diamond cubic Si, N_Si–Au_Si pair, charge -1, spin 1/2, about Cs symmetry, nucleus: Si with 4 Si at 2.36 Å, 5.87 Å from the atom with the most spin, mean of 2 alike
functional: PBEsol on HSE06 geometries
remark: the isotropic part lacks core polarization
isotropic hyperfine interaction with the ²⁹Si nucleus: -8.34 MHz
²⁹Si anisotropic HFCC A_aniso (A∥ = A_iso + 2A_aniso): -1.99 MHz